DFT results

Si(001)-(2×1)-Cl surface, one C atom located just below the surface reaction site, reaction GeH4(g) + Cl* → H* + GeH3Cl(g) (exchange with a surface group; the two bonds swap partners) at a surface Si atom, cell cross-section 2.36 nm² parallel to the surface by ωB97M-V//r²SCAN+rVV10 (remark: not checked against measurements) → activation barrier (from the adsorbed state) 1.62 eV, transition-state energy (relative to the separated reactants) 1.44 eV, reverse barrier (from the adsorbed products) 1.49 eV, overall barrier (largest rise from any state to a later one, desorption included) 1.62 eV
a-SiO₂ (4.1 OH/nm²), (tert-butylimido)tris(dimethylamido)tantalum adsorbed, cell footprint 1.45 nm² by transition-state theory on rev-vdW-DF2//r²SCAN+rVV10 (remark: not checked against measurements; one patch of a glass that a learned potential made; the slab has a lower form) → Arrhenius activation energy of molecular desorption (250 °C) 1.24 eV, log10 of the rate constant of molecular desorption in s⁻¹ (150 °C) 5.4, log10 of the rate constant of molecular desorption in s⁻¹ (250 °C) 8.3, log10 of the rate constant of molecular desorption in s⁻¹ (350 °C) 10.2, log10 of the rate constant of molecular desorption in s⁻¹ (450 °C) 11.5
metal-insulator-metal stack of amorphous HfO₂ and amorphous SiO₂ with TiN(001) electrodes (oxygen excess of 1.7 nm⁻²), O atom (bonded to 3 Hf at 2.01 to 2.36 Å; 2.8 Å from the defect's centre; 4.3 Å into the amorphous HfO2 from the electrode's outer plane) at C on O's site (2.1 Å into the amorphous HfO2 from the electrode's outer plane) in a stack by PBEsol ΔSCF on r²SCAN geometries (remark: atoms' shifts narrowly missed their lab check; one small model of the interface; includes a wider rearrangement of the stack) → core-level O 1s binding-energy shift (relative to the same atom without the defect) -0.32 eV, initial-state part of the O 1s shift (relative to the same atom without the defect) -0.19 eV, final-state (screening) part of the O 1s shift (relative to the same atom without the defect) -0.13 eV
the reaction Si2H6* → 2 SiH3* on Si-terminated tetragonal MoSi2(112) precovered with 7.3 O per nm², 1.24 nm² cell by optB88-vdW//rev-vdW-DF2 (remark: not checked against measurements; the surface itself rearranges; the layer rearranges into a lower form than its reference; the layer has a lower arrangement that the search missed; may include a further rebuilding of the surface) → reaction energy (each species adsorbed separately) -1.66 eV
a free-standing (-111) film of 6 cation layers cut from monoclinic (P21/c) HfO2, bare, doped with 1 Ta for Hf and 1 N for O per 44 Å² cell, dopants in the middle layers by r²SCAN+rVV10 (remark: not checked against measurements) → shortest distance from Ta to N 1.98 Å, mean change in the bond vectors far from the dopants 0.01 Å
an O vacancy in amorphous In-Ga-Zn oxide (In:Ga:Zn = 2:1:3), 162-atom sample no. 1, Fermi level at the conduction band minimum, against ½O2 by HISS (remark: a learned potential made the glass; not checked against measurements) → formation energy at the most stable site (charge +2) 1.89 eV, formation energy at the most stable site (charge 0) 2.74 eV
amorphous gallium zinc oxide with an atomic Ga:Zn ratio of 1:1, Ga atom (neighbours O at 1.84, 1.84 and 1.88 Å; nearest metal Zn at 2.80 Å; 4.36 Å from the defect) with the most spin in its sphere at an O vacancy holding one H (charge 0; as H on metal; the missing O was bonded to 1 Ga and 3 Zn; nearest metals Zn at 1.7 Å, Zn at 2.0 Å, Ga at 2.2 Å, Zn at 2.3 Å and Ga at 3.3 Å) by LAK on r²SCAN geometries (remark: a learned potential made the glass; this form is never the stable one in HSE06) → net s spin on the atom (in its PAW sphere) 0.111 electrons, net p spin on the atom (in its PAW sphere) 0.121 electrons, net d spin on the atom (in its PAW sphere) 0.004 electrons
the reactant complex of the gas-phase reaction Si(CH3)3(NHSi(CH3)3) + Si(NH2)4 → Si(CH3)3(NH2) + Si(CH3)3(NHSi(NH2)3), singlet; second reactant: a molecular model of an amino group; surface modeled: silicon nitride by PBE0-D3(BJ)//ωB97X-D3(BJ) (remark: not checked against measurements) → enthalpy at 298 K relative to the separated reactants -30.6 kJ/mol